rhombohedral Si [R-3m] / DFT (r2SCAN) (remark: doubtful) / mean Fermi velocity: 15.59 10⁵ m/s